{"formula": "InGaZnO4", "sg": "P2/m", "case": "Zn on Ga's site next to interstitial H, Ga and Zn ordered in rows, charge 0, Cs symmetry, atom: the defect's H, with 1 O as neighbours", "xc": "r²SCAN", "Einstein frequency along the stiffest axis (all other atoms fixed) [cm^-1]": 3465, "Einstein wavenumber along the intermediate principal axis (all other atoms fixed) [cm^-1]": 848, "lowest principal Einstein frequency of the atom with the rest of the lattice held fixed [cm^-1]": 784}
{"formula": "wurtzite AlN with 8.33% Sc on the cation sublattice", "case": "(0001) thin film under +2% biaxial strain, one quasirandom Al44Sc4N48 supercell", "xc": "r2SCAN+rVV10", "remark": "this method missed its lab check", "ordinary component of the high-frequency dielectric tensor, E ⊥ c": 4.44, "electronic contribution-only relative permittivity ε∞,33, 3 ∥ c": 4.63}